zinc blende Si0.5Ge0.5, interstitial fluorine (F_i), an ordered alloy, charge +1 / r²SCAN (remark: such values missed their lab check; metastable, as the same atoms form a lower defect; one k-point can split like atoms by about 0.3 eV) / initial-state Ge 2p core-level shift ΔEB with respect to the perfect crystal for the atom at 2.0 Å from the defect centre: 1.23 eV / initial-state Ge 2p core-level shift ΔEB with respect to the perfect crystal for the atom at 3.1 Å from the defect centre: 0.18 eV / Ge 2p ΔBE (initial state, defective minus perfect crystal, 2-atom average at 3.2 Å from the defect center): 0.20 eV / Ge 2p ΔBE (initial state, defective minus perfect crystal, 2-atom average at 4.0 Å from the defect center): 0.33 eV / Ge 2p ΔBE (initial state, defective minus perfect crystal, 2-atom average at 4.1 Å from the defect center): 0.32 eV / Ge 2p ΔBE (initial state, defective minus perfect crystal, 2-atom average at 4.2 Å from the defect center): 0.32 eV